Computed values

We ran r²SCAN+D3(BJ)-ATM on hexagonal BrFr₆IO₂ (space group P6̄m2) (remark: doubtful: it includes the strain energy of another functional's geometry) and found that its E_mix (ref. Fr₃OI and Fr₃OBr, both P63/mmc) is 2.229 meV/atom.